Calculated properties

When an O atom (bonded to 1 W at 1.78 Å and 1 Zn at 2.15 Å with an angle of 102°; bonded to the added W; 6.3 Å into the amorphous In3GaZn2O8 from the other interface) at W on In's site with added H (charge +3; spin moment 1 μB; 7.0 Å into the amorphous In3GaZn2O8 from the interface) in a stack of a-Al2O3-coated a-In3GaZn2O8 is calculated with HSE06 ΔSCF (remark: atoms' shifts narrowly missed their lab check; one small model of the interface; the mean of any spin-split line; includes a wider rearrangement of the stack), the oxygen 1s binding energy minus its average over the interior of the amorphous In3GaZn2O8 lacking the defect is 1.10 eV.
When an O atom (bonded to P, and to Zr of the surface) of intact adsorbed BuPO3H2 on hydroxylated (-111) surface of monoclinic ZrO2 with 4.5 bridging OH groups per nm² (coverage 0.75 × 10¹⁴ cm⁻²) is calculated with r²SCAN ΔSCF on r²SCAN+rVV10 geometries (remark: not checked against measurements; at best metastable, as a reacted form is lower), the core-level O 1s binding-energy shift (relative to O bonded to P in gaseous BuPO3H2) is -0.74 eV, the initial-state part of the O 1s shift (relative to O bonded to P in gaseous BuPO3H2) is 0.73 eV and the final-state (screening) part of the O 1s shift (relative to O bonded to P in gaseous BuPO3H2) is -1.47 eV.
We ran HSE06 ΔSCF on an O atom (bonded to 1 Si at 1.62 Å, 1 Ga at 2.16 Å and 1 In at 2.18 Å; bonded to the added Si; 2.5 Å into the amorphous InGa3Zn2O8 from the interface) at Si on Ga's site with added H (charge +2; 1.8 Å into the amorphous InGa3Zn2O8 from the interface) in a stack of amorphous HfO2 on amorphous InGa3Zn2O8 (remark: atoms' shifts narrowly missed their lab check; one small model of the interface; includes a wider rearrangement of the stack) and found that its XPS binding-energy shift of O 1s from the same atom's defect-free value is 1.21 eV.
We ran r²SCAN ΔSCF on r²SCAN+rVV10 geometries on an O atom (in C4H13N2OTi; bonded to H and Ti; accepting an H bond from O) of the adsorbed product of the step O-Ti(NMe2)3* + H2O → O-Ti(NMe2)2(OH)* + HNMe2 (earlier: Ti(NMe2)4 binds at O-H and loses NMe2 as HNMe2) on hydroxylated hexagonal La2O3(0001), with 10.0 OH per nm² (coverage 0.83 per nm²) (remark: its lab check passed, but had no case like this; one of several forms of this termination; the surface is metastable, as it has a lower form; the substrate's O line converged slowly; the product may have lower forms; a little less sure, as it converged slowly) and found that its O 1s relative binding energy (substrate line set to zero) is 2.83 eV and its screening component of the substrate-referenced oxygen 1s binding-energy shift is 1.42 eV.
We ran r²SCAN ΔSCF on r²SCAN+rVV10 geometries on an O atom (in a molecule with no bond to the surface; bonded to H and P; donating an H bond to O; one of 2 alike) of intact adsorbed BuPO3H2 on silylated SiO2 (α-cristobalite, (101) face) with 2.4 –OSi(CH₃)₃ and 2.4 residual OH per nm² (coverage 0.61 × 10¹⁴ cm⁻²) (remark: not checked against measurements; one of several forms of this termination) and found that its core-level O 1s binding-energy shift (relative to O bonded to H and P in gaseous BuPO3H2) is -1.69 eV, its initial-state part of the O 1s shift (relative to O bonded to H and P in gaseous BuPO3H2) is -0.56 eV and its final-state (screening) part of the O 1s shift (relative to O bonded to H and P in gaseous BuPO3H2) is -1.13 eV.
We ran HSE06 ΔSCF on an O atom (bonded to 1 O at 1.42 Å and 2 In at 2.20 to 2.22 Å; 3.6 Å from the defect's centre; 3.1 Å into the amorphous In2O3 from the interface) at an In vacancy with added 3 H (charge +6; 3.0 Å into the amorphous In2O3 from the interface) in a stack of amorphous HfO2 on amorphous In2O3 (remark: atoms' shifts narrowly missed their lab check; one small model of the interface; includes a wider rearrangement of the stack; an unsure alignment) and found that its XPS binding-energy shift of O 1s from the same atom's defect-free value is 3.69 eV.
We ran HSE06 ΔSCF on r²SCAN geometries on an O atom (of a hydroxyl; neighbours Zn at 1.99 Å (which has 4 O), In at 2.22 Å (4 O), Zn at 2.42 Å (5 O); H at 0.978 Å; 0.98 Å from the defect) at interstitial H (charge -1; as a hydroxyl; nearest metals Zn at 2.5 Å, In at 2.5 Å, Zn at 2.6 Å, In at 2.7 Å and Zn at 2.7 Å) in non-crystalline In-Zn oxide of metal composition In:Zn = 1:3 (remark: a learned potential made the glass; it may ionize in a larger cell; metals trap two of the electrons, and in HSE06 such forms are almost never as stable as charge +1; without the cell's charged background, about 0.2 eV higher per unit of positive charge) and found that its O 1s binding energy relative to the average for oxygen in the defect-free film is 0.30 eV.
We ran HSE06 ΔSCF on r²SCAN geometries on a substitutional Ga impurity at the Si site complexed with a substitutional O impurity at the C site in 4H-silicon carbide in P6_3mc, hexagonal (4H polytype, charge +1, on the Si site with 4 C at 1.89 to 1.90 Å and the C site with 4 Si at 1.88 to 1.90 Å, atom: O with 3 Si at 1.91 Å and 1 Ga at 2.30 Å, part of the defect) (remark: such values missed their lab check) and found that its O 1s BE shift referenced to the oxygen-on-carbon defect with charge +2 is -0.54 eV.
When a hydroxyl's O at interstitial H (charge -1; with two electrons trapped on metals) in non-crystalline In-Ga oxide of metal composition In:Ga = 1:5 is calculated with r²SCAN ΔSCF (remark: a learned potential made the glass; without the cell's charged background, about 0.2 eV higher per unit of positive charge; some sites may ionize in a larger cell; some sites aren't minima in HSE06; most sites include a lasting rearrangement of the glass; most sites are probably less stable than at charge +1), the mean O 1s binding-energy shift of the 3 sites coordinated by 1 In and 2 Ga, referenced to the mean for O in the defect-free film is 1.30 eV.
We ran r²SCAN ΔSCF on a substitutional Ba impurity at the Hf site complexed with a substitutional W impurity at the Hf site in baddeleyite-type hafnium oxide (charge 0, atom: O with 1 W at 1.84 Å, 1 Hf at 2.23 Å and 1 Ba at 2.59 Å, 1.8 Å from the defect) (remark: such values missed their lab check) and found that its O 1s XPS chemical shift vs. the equivalent site in the defect-free crystal is 0.45 eV, its O 1s XPS chemical shift vs. the mean of all oxygen sites in the defect-free crystal is 0.20 eV, its initial-state contribution to the O 1s core-level shift relative to the same site in the perfect crystal is 0.96 eV and its final-state contribution to the O 1s core-level shift relative to the same site in the perfect crystal is -0.51 eV.
When an O atom (bonded to 4 Hf at 2.09 to 2.21 Å; 2.6 Å from the defect's centre; 4.0 Å into the monoclinic HfO2(010) from the electrode's outer plane) at interstitial O (1.5 Å outside the electrode's outer plane) in a stack of Mo(110)/m-HfO2(010)/Mo(110) MIM stack is calculated with r²SCAN ΔSCF (remark: atoms' shifts narrowly missed their lab check; one small model of the interface; the shift's zero is unsure by a few tenths of an eV), the oxygen 1s core-electron binding energy relative to its average between 3 and 5.5 Å from the metal in defect-free monoclinic HfO2(010) is 0.50 eV.
When an O atom (bonded to 1 Si at 1.64 Å and 1 Hf at 2.07 Å with an angle of 136°; 4.1 Å from the defect's centre; 0.9 Å into the amorphous HfO2 from the interface) at a Si dangling bond (backed by two Si and one O) with added OH (charge 0; 0.4 Å into the amorphous HfO2 from the interface) in a stack of HfO2 layer on the (001) surface of silicon is calculated with r²SCAN ΔSCF on HSE06 geometries (remark: atoms' shifts narrowly missed their lab check; one small model of the interface), the XPS binding-energy shift of O 1s from the same atom's defect-free value is -0.38 eV.
We ran r²SCAN ΔSCF on HSE06 geometries on an O atom (bonded to 2 Si at 1.60 to 1.72 Å with an angle of 138°; 3.4 Å from the defect's centre; 0.1 Å into the amorphous SiO2 from the interface) at interstitial H (charge -1; 2.6 Å into the Si from the interface) in a stack of SiO2 on Si(110) (remark: atoms' shifts narrowly missed their lab check; one small model of the interface) and found that its oxygen 1s binding energy minus its average over the interior of the amorphous SiO2 lacking the defect is -2.29 eV.
We ran r²SCAN ΔSCF on an O atom (neighbours Ga at 1.81 Å (which has 4 O), Ga at 1.99 Å (4 O), In at 2.13 Å (4 O); 2.36 Å from the defect) at an O vacancy with one H 2.2 Å away (charge -1; as H on metal; the missing O was bonded to 2 Ga and 1 Zn; the metals nearest to the vacant site are Ga at 1.6 Å, Zn at 1.7 Å, Ga at 2.7 Å, Zn at 3.1 Å and Zn at 3.2 Å) in amorphous In-Ga-Zn-O (In:Ga:Zn = 1:1:2) (remark: not checked against measurements; a learned potential made the glass; metals trap two of the electrons, and in HSE06 such forms are almost never as stable as charge +1; includes a lasting rearrangement of the glass; without the cell's charged background, about 0.2 eV higher per unit of positive charge) and found that its O 1s binding energy relative to the average for oxygen in the defect-free film is -0.04 eV.
We ran r²SCAN ΔSCF on r²SCAN+rVV10 geometries on an O atom (in a molecule with no bond to the surface; bonded to C and Si; one of 3 alike) of intact adsorbed (3-aminopropyl)triethoxysilane on hydroxylated α-Al2O3(0001) termination with 15.3 μ-OH/nm² (coverage 0.73 × 10¹⁴ cm⁻²) (remark: not checked against measurements) and found that its core-level O 1s binding-energy shift (relative to O bonded to C and Si in gaseous APTES) is -0.11 eV, its initial-state part of the O 1s shift (relative to O bonded to C and Si in gaseous APTES) is 0.55 eV and its final-state (screening) part of the O 1s shift (relative to O bonded to C and Si in gaseous APTES) is -0.66 eV.
When an O atom (in C4H10AlO; bonded to C and Al, and to Ir of the surface) of the adsorbed product of the step AlMe2(OiPr) → AlMe(OiPr)* + Me* on uncovered (111) face of iridium (coverage 0.98 × 10¹⁴ cm⁻²) is calculated with PBEsol ΔSCF on r²SCAN+rVV10 geometries (remark: not checked against measurements; the product may have lower forms), the core-level O 1s binding-energy shift (relative to O bonded to C and Al in gaseous AlMe2(OiPr), after adding the adsorbate-free surface's work function) is -0.16 eV.
We ran LAK ΔSCF on r²SCAN geometries on an O atom (neighbours In at 2.05 Å (which has 5 O), Zn at 2.07 Å (5 O), In at 2.07 Å (6 O), Zn at 2.31 Å (4 O); 2.65 Å from the defect) at interstitial H (charge -1; as H on metal; nearest metals Zn at 1.7 Å, Zn at 1.8 Å, In at 2.9 Å, Zn at 3.0 Å and Zn at 3.2 Å) in non-crystalline In-Zn oxide of metal composition In:Zn = 1:2 (remark: not checked against measurements; a learned potential made the glass; usually not the lowest form at this charge; without the cell's charged background, about 0.2 eV higher per unit of positive charge) and found that its O 1s binding energy relative to the average for oxygen in the defect-free film is -0.14 eV.
We ran HSE06 ΔSCF on an O atom (bonded to 1 Al at 1.78 Å, 1 Ga at 1.87 Å and 1 In at 2.35 Å; bonded to the added Al; 3.9 Å into the amorphous InGa3Zn2O8 from the interface) at Al on Ga's site (charge 0; 2.1 Å into the amorphous InGa3Zn2O8 from the interface) in a stack of a-Al2O3-coated a-InGa3Zn2O8 (remark: atoms' shifts narrowly missed their lab check; one small model of the interface) and found that its oxygen 1s binding energy minus its average over the interior of the amorphous InGa3Zn2O8 lacking the defect is -0.20 eV.
We ran HSE06 ΔSCF on r²SCAN geometries on a hydroxyl's O at an O vacancy holding two H (charge +2) in amorphous In-Ga-Zn-O (In:Ga:Zn = 3:1:2) (remark: a learned potential made the glass; without the cell's charged background, about 0.2 eV higher per unit of positive charge; some sites include a lasting rearrangement of the glass) and found that its average O 1s chemical shift from the mean oxygen binding energy in the defect-free film (7 sites) is 1.48 eV, its shift in O 1s core-electron binding energy (ΔCEBE) from the O average of the film without defects, minimum of 7 sites is 1.20 eV and its O 1s core-level binding energy shift relative to the O average in the defect-free film (maximum over 7 sites) is 2.17 eV.
We ran PBEsol ΔSCF on r²SCAN geometries on a substitutional F impurity at the O site complexed with a substitutional Sr impurity at the La site in rhombohedral lanthanum aluminate (charge 0, atom: O with 2 Al at 1.89 Å, 3 La at 2.57 to 2.76 Å and 1 Sr at 2.61 Å, 2.6 Å from the defect) (remark: such values missed their lab check) and found that its O 1s core-level binding energy shift from the defect-free crystal is -0.08 eV.
We ran r²SCAN ΔSCF on r²SCAN+rVV10 geometries on an O atom (bonded to H and C, and to Y of the surface) of intact adsorbed HCOOH on clean Y2O3(111) (bixbyite, space group Ia-3) (coverage 0.52 × 10¹⁴ cm⁻²) (remark: not checked against measurements; at best metastable, as a reacted form is lower) and found that its O 1s core-level shift with respect to the O atom bound to H and C in gaseous HCOOH is -3.34 eV, its ΔEIS(O 1s) relative to O bonded to H and C in gaseous HCOOH is -1.39 eV and its final-state (core-hole screening) contribution to ΔEB(O 1s), ref. O bonded to H and C in gaseous HCOOH is -1.95 eV.
When an O atom (neighbours Ga at 1.80 Å (which has 4 O), Ga at 1.86 Å (6 O), Ga at 2.33 Å (5 O); 3.69 Å from the defect) at an O vacancy (charge 0; the missing O was bonded to 3 Ga; nearest metals Ga at 1.3 Å, Ga at 1.4 Å, Ga at 3.0 Å, Ga at 3.2 Å and Ga at 3.5 Å) in non-crystalline Ga-Zn oxide of metal composition Ga:Zn = 5:1 is calculated with LAK ΔSCF on r²SCAN geometries (remark: not checked against measurements; a learned potential made the glass; includes a lasting rearrangement of the glass), the O 1s binding energy relative to the average for oxygen in the defect-free film is -1.12 eV.
We ran PBEsol ΔSCF on HSE06 geometries on an O atom (bonded to 2 Si at 1.62 Å with an angle of 148°; 2.4 Å from the defect's centre; 5.5 Å into the amorphous SiO2 from the other interface) at an O vacancy (charge 0; 4.5 Å into the amorphous SiO2 from the interface) in a stack of SiO2/Si0.75Ge0.25(001) stack with the Si0.75Ge0.25 coherently strained to silicon (remark: atoms' shifts narrowly missed their lab check; one small model of the interface; the alloy is an ordered stand-in) and found that its XPS binding-energy shift of O 1s from the same atom's defect-free value is -0.11 eV, its O 1s core-level shift in the initial-state approximation, with respect to the same atom in the absence of the defect is 0.13 eV and its final-state relaxation contribution to the O 1s BE shift vs. the same atom with no defect is -0.24 eV.
We ran HSE06 ΔSCF on r²SCAN geometries on an O atom (neighbours Zn at 1.99 Å (which has 4 O), In at 2.13 Å (5 O), In at 2.14 Å (5 O), In at 2.15 Å (5 O); 2.81 Å from the defect) at an O vacancy (charge +2; the missing O was bonded to 3 In and 1 Zn; nearest metals In at 2.0 Å, Zn at 2.2 Å, In at 2.4 Å, In at 2.5 Å and In at 3.5 Å) in non-crystalline In-Zn oxide of metal composition In:Zn = 1:1 (remark: not checked against measurements; a learned potential made the glass; without the cell's charged background, about 0.2 eV higher per unit of positive charge) and found that its O 1s binding energy relative to the average for oxygen in the defect-free film is 0.93 eV.
When an O atom (neighbours In at 2.08 Å (which has 5 O), In at 2.18 Å (5 O), In at 2.19 Å (5 O), In at 2.27 Å (5 O); 2.58 Å from the defect) at an O vacancy holding one H (charge +1; as H on metal; the missing O was bonded to 4 In; nearest metals In at 1.9 Å, In at 2.2 Å, In at 2.2 Å, In at 2.7 Å and In at 3.4 Å) in amorphous In2O3 is calculated with r²SCAN ΔSCF (remark: not checked against measurements; a learned potential made the glass; without the cell's charged background, about 0.2 eV higher per unit of positive charge), the O 1s binding energy relative to the average for oxygen in the defect-free film is 0.72 eV.
We ran r²SCAN ΔSCF on r²SCAN+rVV10 geometries on an O atom (bonded to 3 Pt of the surface) of reacted O3 (split into O2 (on Pt) and O (on Pt)) on uncovered (111) face of platinum (coverage 0.94 × 10¹⁴ cm⁻²) (remark: not checked against measurements; other products may be lower) and found that its O 1s XPS BE shift (ref. O bonded to O in O3 gas, adsorbate-free surface WF added) is -6.09 eV, its initial-state component of the O 1s binding-energy shift with respect to O bonded to one other O in the free O3 molecule (vacuum-referenced by adding the adsorbate-free surface's work function) is -0.54 eV and its final-state contribution ΔE_final to the O 1s BE shift from O bonded to a neighboring O in gaseous O3 (vacuum-referenced by adding the adsorbate-free surface's work function) is -5.55 eV.
We ran HSE06 ΔSCF on r²SCAN geometries on an O atom (neighbours In at 2.09 Å (which has 5 O), In at 2.14 Å (6 O), In at 2.20 Å (6 O), In at 2.31 Å (6 O)) in non-crystalline In-Ga oxide of metal composition In:Ga = 3:1 (quenched structure 8, no defects) (remark: not checked against measurements; a learned potential made the glass) and found that its O 1s binding energy relative to the average for oxygen in the defect-free film is 0.08 eV.
When an O atom (in ClMoO2; bonded to Mo; accepting an H bond from O) of the adsorbed product of the step O-H* + MoO2Cl2 → O-MoO2Cl* + HCl on hydroxylated (001) surface of anatase TiO2 with 4.7 terminal OH groups per nm² (coverage 0.78 × 10¹⁴ cm⁻²) is calculated with r²SCAN ΔSCF on r²SCAN+rVV10 geometries (remark: its lab check passed, but had no case like this; the real surface's full reconstruction is left out; the product may have lower forms), the O 1s relative binding energy (substrate line set to zero) is 1.09 eV, the initial-state O 1s chemical shift referenced to the substrate signal is 0.83 eV and the screening component of the substrate-referenced oxygen 1s binding-energy shift is 0.26 eV.
We ran PBEsol ΔSCF on HSE06 geometries on an O atom (bonded to 3 Al at 1.75 to 2.02 Å; 2.8 Å from the defect's centre; 3.1 Å into the amorphous Al2O3 from the interface) at an O vacancy (charge 0; 2.0 Å into the amorphous Al2O3 from the interface) in a stack of a-Al2O3-coated a-InGaZnO4 (remark: atoms' shifts narrowly missed their lab check; one small model of the interface; includes a wider rearrangement of the stack; not converged with the cell's size) and found that its oxygen 1s binding energy minus its average over the interior of the amorphous Al2O3 lacking the defect is 0.04 eV and its initial-state O 1s CLS vs. the mean line of the defect-free a-Al2O3 interior is 0.27 eV.
We ran r²SCAN ΔSCF on HSE06 geometries on an added O atom (bonded to 1 H at 0.96 Å and 2 Al at 1.84 to 2.05 Å; 0.7 Å into the amorphous Al2O3 from the interface) at an As dangling bond (backed by one Al, one Ga and one In) with added OH (charge -1; spin moment 1 μB; 0.1 Å into the In0.5Ga0.5As from the interface) in a stack of Al2O3 on As-terminated In0.5Ga0.5As(001) (remark: atoms' shifts narrowly missed their lab check; one small model of the interface; the alloy is an ordered stand-in; the mean of any spin-split line; the passivant doesn't stay bonded at the defect; the defect has rebonded away from its first site) and found that its oxygen 1s binding energy minus its average over the interior of the amorphous Al2O3 lacking the defect is -0.39 eV.
When an O atom (neighbours Ga at 1.83 Å (which has 4 O), In at 2.06 Å (5 O), In at 2.25 Å (6 O); H at 2.07 Å; 2.07 Å from the defect) at an O vacancy holding one H (charge -1; as H on metal; the missing O was bonded to 2 In and 2 Ga; nearest metals Ga at 1.6 Å, Ga at 1.7 Å, In at 2.5 Å, In at 2.9 Å and In at 3.5 Å) in amorphous In-Ga-Zn-O (In:Ga:Zn = 3:2:1) is calculated with r²SCAN ΔSCF (remark: not checked against measurements; a learned potential made the glass; metals trap two of the electrons, and in HSE06 such forms are almost never as stable as charge +1; includes a lasting rearrangement of the glass; without the cell's charged background, about 0.2 eV higher per unit of positive charge), the O 1s binding energy relative to the average for oxygen in the defect-free film is 0.05 eV.
When an O atom (in CH3O3S; bonded to S; accepting an H bond from O; one of 2 alike) of the adsorbed product of the step OH* + MeSO3H → O3SMe* + H2O on hydroxylated rutile SnO2(110) with 4.7 terminal and 4.7 bridging OH per nm² (coverage 0.78 × 10¹⁴ cm⁻²) is calculated with PBEsol ΔSCF on r²SCAN+rVV10 geometries (remark: not checked against measurements; the product may have lower forms), the core-level shift (CLS) of O 1s with respect to O bound to S in the free methanesulfonic acid molecule is -1.53 eV.